First-principles data

The (010) face of BaAg2SnSe4 (I222, no. 23) (slab thickness = 3.9 Å) was studied in PET-MAD-S 1.6 (machine-learned potential), where its surface energy σ equals 0.27 J/m^2.